First-principles data

Crystal	Symmetry	Method	ΔH_f [eV/atom]	experimental value
KLi2AgP2O7	C2/c	r2SCAN+rVV10	-2.3	-
Sr11CaGdBi11Cu12S36	Pm	r²SCAN	-1.1	-
Pt35SnS36	Pmmm	r2SCANh	-0.6	-
HfZrIr2Sb2	P-4m2	r²SCAN	-1.1	-
AlWO4	C2/m	r²SCAN	-2.7	-
V7Ru8Ga7	Cmmm	LDA	-0.3	-
Mg3Co4GaSnGe3	P4/nmm	r²SCAN	-0.2	-
Ag3Sn5P6	I-43m	r2SCANh	0.0	-
BaPd2P2	P4/mmm	r²SCAN	-0.9	-
RhIrP	P4_2/mmc	r²SCAN	-0.7	-
MgNi2O3	Fm-3m	r²SCAN	-1.8	-
K3ZnH5	I4/mcm	r²SCAN	-0.3	-
Cu3Nb7O19	P6_3/m	r2SCAN+U	-2.6	-
Y7Pd2Au	Cmc2_1	BEEF-vdW	-0.5	-
Pt2In3	P-3m1	r²SCAN	-0.6	-
BaBi2O6	P6_3/mcm	HSE06	-1.3	-
Ba3ZnV4(PO4)8	P1	r2SCAN+U	-2.7	-
TlBaCaY(C2O4)4·8H2O	I-4	r2SCAN+rVV10	-1.5	-
Na4CaOs3O12	P3	r²SCAN	-1.6	-
CoTi2Ta3O12	Cmm2	r²SCAN	-2.9	-
ScMg2Ni	Pmmm	r²SCAN	-0.2	-
high-temperature YBO3	C2/c	r²SCAN	-3.3	-
Cs3KW2S8	Pbcn	HSE06+D3	-1.1	-
Se4N4	C2/c	r2SCAN+rVV10	0.8	NSe (phase not stated): formation enthalpy 42.3 kcal/mol (298 K)